[harmonic transition-state theory on rev-vdW-DF2] the reaction Cu(CH3N(CH2)CH2CH(CH3)O)* → Cu* + CH3N(CH2)CH2CH(CH3)O* on Al/Cu-terminated θ-CuAl2(101) (remark: this method missed its lab check on barriers; the surface itself rearranges; an earlier saddle may be higher): log10 of the forward rate constant in s⁻¹ at 200 °C = 5.9, log10 of the forward rate constant in s⁻¹ at 300 °C = 7.1, log10 of the forward rate constant in s⁻¹ at 400 °C = 7.9, log10 of the site-normalized backward rate constant in s⁻¹ at unit coverages, 300 °C = 7.7
[ωB97M(2) with measured sublimation enthalpies] reaction MoCp(CO)2(NO)(g) + 29/10 CH3OH(g) → Mo(s) + 4/5 CpH(g) + 59/10 HCHO(g) + 1/2 N2(g) (remark: the same calculation in ωB97M-V missed its lab check): 298 K reaction enthalpy = 3.17 eV
[r2SCAN meta-GGA] a-In–Ga–Zn–O with cation ratio In:Ga:Zn = 2:1:3, Ga atom (with a share of the trapped electrons; neighbours O at 1.84, 1.92 and 1.95 Å; nearest metal In at 2.67 Å; 3.8 Å from the defect) at interstitial H (charge -1; as a hydroxyl; nearest metals In at 2.5 Å, In at 2.5 Å, Zn at 2.9 Å, In at 2.9 Å and Zn at 3.0 Å) (remark: a learned potential made the glass; metals trap two of the electrons, and in HSE06 such forms are almost never as stable as charge +1; includes a lasting rearrangement of the glass): increase in s-electron count within the atomic sphere relative to the same atom without the defect = 0.10
[ωB97M-V//r2SCAN+rVV10] GaF3(01-12), fivefold site, reaction Ga* + 3 F* + CF3COOH(g) → Ga vacancy + GaF2(CF3COO)(g) + HF(g) at a top Ga atom (originally bonded to 5 F), lateral cell area of 2.01 nm² (remark: r2SCAN+rVV10 missed its lab check on which materials etch): ΔE_rxn per atom removed (overall reaction) = 4.23 eV
[HISS] V_O near the SiO2/Si0.75Ge0.25(110) interface, Si0.75Ge0.25 strained to Si, d = 4.3 Å from interface 1 into a-SiO2, local coordination 2 × Si (remark: one site in one model; one charge is only metastable; the same calculation in HSE06 missed its lab check): defect transition level (+2/+1) above EV of Si0.75Ge0.25 = -0.37 eV, defect transition level (+2/0) above EV of Si0.75Ge0.25 = -1.42 eV, defect transition level (+1/0) above EV of Si0.75Ge0.25 = -2.48 eV
[ωB97M-V/SMD//B3LYP-D4] second intermediate in the aqueous cleavage of the Si-O bond of Si(OH)2-O in the ring Si(OH)2O(SiH2O)4 (a cluster model of SiO2) by HF2⁻ with NH4⁺, 3 further explicit waters, etchant at 1 mol/L, its parts already together, associative path; at this point: adduct: Si-O Wiberg bond order (bond to the leaving group) = 0.38, IAO atomic charge at the Si centre = 1.91 e, IAO-derived partial atomic charge on the O being displaced = -0.89 e, WBI of the newly formed Si–F bond = 0.52
[r2SCAN ΔSCF on r2SCAN+rVV10 geometries] fluorine-terminated m-HfO2(001) with a bridging F density of 7.6 nm⁻², surface Hf atom (bonded to 4 O and 2 F, and to F of the adsorbate; 1.0 Å below the adsorbate-free surface's top heavy atom) beside intact adsorbed BF3, at a coverage of 0.95/nm² (remark: its lab check passed, but had no case like this; one of several forms of this termination; the surface is metastable, as it has a lower form; less sure for a transition metal in a compound): Hf 4f7/2 core-level shift with respect to the substrate line = 0.30 eV, initial-state term of ΔEB(Hf 4f7/2) relative to the substrate line = -0.06 eV, final-state term of ΔEB(Hf 4f7/2) relative to the substrate peak = 0.36 eV
[PBEsol ΔSCF on r2SCAN+rVV10 geometries] amorphous Si2N2O with 1.7 NH2, 3.4 OH and 3.4 NH per nm², O atom (bonded to Si of the surface) of reacted O2 (split into O (on N) and O (on Si)), coverage 0.85 per nm² (remark: not checked against measurements; one small patch, and a learned potential made the glass; the surface is metastable, as it has a lower form; other products may be lower; less sure, as electrons probably drifted into a level that the hole pulls down): O 1s CLS relative to O coordinated to 2 H in an isolated H2O molecule = -5.29 eV